Calculated properties

RuNiCu8Al2 (space group P3m1) by optB88-vdW -> electronic DOS in a window of about ±0.4 eV centered on the Fermi energy 0.537 states/eV per atom
Zr2Zn3Ga3 (space group Pmmm), neutral Zn vacancy (site 1 of 3), 32-atom cell by r2SCAN+SOC -> electronic DOS in a window of about ±0.4 eV centered on the Fermi energy 0.301 states/eV per atom
La2RuN3 (space group Immm), O substituting for N (next to 2 Ru), 1 in 15 by HSE06 (remark: doubtful: the run may have ended in a false, metastable or unconverged electronic or spin state) -> electronic DOS in a window of about ±0.4 eV centered on the Fermi energy 0.246 states/eV per atom
Ta2Nb2Cr3 (space group #156) by PBEsol -> electronic DOS in a window of about ±0.4 eV centered on the Fermi energy 0.930 states/eV per atom, mixing energy relative to Ta4Cr3 and Nb4Cr3 in the P6/mmm structure 0.710 meV/atom
LiMn3S4F2 (space group #164) by PBEsol -> electronic DOS in a window of about ±0.4 eV centered on the Fermi energy 0.321 states/eV per atom, DOS spin polarization near EF 60.95 %, highest spin moment of any atom 4.510 μ_B
cubic BaMoO3, Cd at the Mo position, 1 in every 8 substituted by r2SCAN -> electronic DOS in a window of about ±0.4 eV centered on the Fermi energy 0.365 states/eV per atom
Sb2AsS2 (space group #12), Be at the As position, 1 in every 6 substituted by rVV10 -> electronic DOS in a window of about ±0.4 eV centered on the Fermi energy 0.234 states/eV per atom
TiTa3Nb2C3 (space group #156) by HSE06 -> electronic DOS in a window of about ±0.4 eV centered on the Fermi energy 0.339 states/eV per atom
Ti6CO2 (space group #58), neutral missing C atom, supercell of 36 atoms by PBEsol -> electronic DOS in a window of about ±0.4 eV centered on the Fermi energy 0.731 states/eV per atom
CrMnSe4, sheet by LDA -> electronic DOS in a window of about ±0.4 eV centered on the Fermi energy 0.566 states/eV per atom, DOS spin polarization near EF 43.42 %, highest spin moment of any atom 2.802 μ_B
TaPd (space group #129) by optPBE-vdW -> electronic DOS in a window of about ±0.4 eV centered on the Fermi energy 0.647 states/eV per atom
Hf9In2Ga25 (space group I4/mmm), far pair by PBEsol -> electronic DOS in a window of about ±0.4 eV centered on the Fermi energy 0.276 states/eV per atom, pair interaction energy (negative = attractive) 0.017 eV
BaTi4O6 (space group #123), neutral missing O atom (6-fold site), supercell of 33 atoms by PBEsol -> electronic DOS in a window of about ±0.4 eV centered on the Fermi energy 0.449 states/eV per atom
Mg3Ga (space group #166), neutral missing Ga atom (site 2 of 2), supercell of 32 atoms by PBEsol -> electronic DOS in a window of about ±0.4 eV centered on the Fermi energy 0.380 states/eV per atom
FeNi3B2 (space group #5), Zn at the Ni position (next to 4 B, 4 Fe and 7 Ni), doped with 16.7% zinc by HSE12 -> electronic DOS in a window of about ±0.4 eV centered on the Fermi energy 0.210 states/eV per atom, DOS spin polarization near EF -10.57 %, M_tot per cell 5.306 μ_B, highest spin moment of any atom 2.994 μ_B
NbMo2ReS8 (space group #25), Se at the S position (next to 1 Mo and 2 Re), 1 in every 16 substituted by rVV10 (remark: doubtful: the cell isn't fully relaxed) -> electronic DOS in a window of about ±0.4 eV centered on the Fermi energy 0.421 states/eV per atom